Simulation summary

According to PBE0-1/3, B substituting for Zn in orthorhombic ZnSiN2 (space group Pna21) (1 in 8) has a calculated largest spacing between adjacent energy levels near the Fermi level of 3.676 eV, a calculated highest occupied to lowest unoccupied eigenvalue gap of 2.143 eV, a net magnetic moment of the simulation cell (spin only) of 1 Bohr magnetons and a highest spin moment of any atom of 0.086 Bohr magnetons.

At the GGA-PBEsol level, CoPtNi2Ge2 (space group No. 99) shows an atomic volume of 12.7 Å3/atom.

At the WC level, Na(Ti) in C15 TiCo2 (1 out of 8) (remark: doubtful: it includes the strain energy of another functional's geometry) shows a substitution energy of 3.15 eV.

According to HSE, the (110) surface of LaZrPd2 (space group No. 123) (9.5 Å thick layer) (remark: doubtful) has an electronic DOS in a window of about ±0.2 eV centered on the Fermi energy of 0.570 states/eV per atom.